When tetragonal Cs3AuCl2 in I4/mmm is calculated with r2SCAN, the average electron effective mass is 0.47 m_e. When orthorhombic ZnAsS in Pmn21 is calculated with PBEsol, the V/N is 18.3 A^3/atom. We ran PBEsol on monoclinic Mg2Rh in C2/c and found that its lowest optical-branch frequency at the BZ center (negative for an imaginary mode) is 75.32 1/cm, its dimensionless electron–phonon coupling λel-ph is 0.259 and its conduction-electron mean free path at 300 K is 10.99 nm. When cubic LiZrPdGa in F-43m is calculated with WC, the harmonic mean of the directional hole effective masses is 0.692 m_e. We ran PBEsol+U on orthorhombic Cd2HgS2Se in Imm2 and found that its calculated lowest direct bandgap is 0.206 eV. When cubic Sr2Rh in Fm-3m is calculated with rev-vdW-DF2, the calculated bandgap energy is 0.00 eV. We ran DD-RSH-CAM on hexagonal zinc sulfide and found that its calculated lowest direct bandgap is 4.148 eV. In the lab, it shows a band gap of 3.91 eV (2H, 2 K, gap at Gamma). When tetragonal CaMgZn2In in I-4m2 is calculated with HSE03, the V/N is 22.8 A^3/atom. When trigonal ZnHfN2 in P3m1 (+3% [0001] uniaxial strain) is calculated with PBEsol, the elastic strain energy is 10.41 meV per atom and the uniaxial tensile stress (negative in compression) is 9.843 GPa. We ran r2SCAN+D3(BJ)-ATM on scheelite-type lutetium orthovanadate and found that its heat of formation is -3.25 eV per atom. We ran r2SCAN on tetragonal Rb2TiBr4Cl2 in I4/mmm and found that its density is 3.598 g/cm³, its mean nearest-neighbor separation is 2.715 Å, its a-axis length is 7.422 Å, its c-axis lattice parameter is 10.21 Å, its average distance from Br to the nearest atom is 2.529 Å and its average distance from Cl to the nearest atom is 2.332 Å. When orthorhombic HfVPt2 in Imma is calculated with LDA, the average DOS within approximately ±0.4 eV of the Fermi level is 0.790 states/eV per atom. When monoclinic ordered Cd0.2Hg0.8Se0.2S0.4Te0.4 in Cm is calculated with PBEsol, the calculated bandgap energy is 0.00 eV. When trigonal Al2GaP3Ge3S3 in P31m is calculated with BEEF-vdW, the harmonic mean of the directional hole effective masses is 0.645 m_e and the ω_max(Γ) of the simulation cell is 419.9 1/cm. When V3Cr2W7 in Immm is calculated with r2SCAN, the a-axis length is 4.341 Å, the b lattice parameter is 6.138 Å, the c-axis lattice parameter is 13.00 Å, the density is 14.80 g/cm³, the mean nearest-neighbor separation is 2.627 Å and the distance from chromium to the closest atom in its first coordination shell is 2.636 Å. When rhombohedral ZrOHI in R-3m is calculated with rVV10, the single-crystal elastic constant C13 is 15.95 GPa, the single-crystal elastic constant C33 is 63.47 GPa, the single-crystal elastic constant C44 is 9.49 GPa and the Poisson's ratio (Voigt–Reuss–Hill average) is 0.291.